Computed values

crystal	space group	functional	remark	excess enthalpy over a mechanical mixture of Cm In3GaN4 and Cm Al3GaN4 [meV per atom]
ordered Al0.5In0.25Ga0.25N	Cm	DFT-PBEsol	doubtful: it includes the strain energy of another functional's geometry	46.81